Simulation summary

According to M08-HX, RbKNb2O6 (Amm2) ((1+1) SL) has a calculated band gap of 6.86 eV.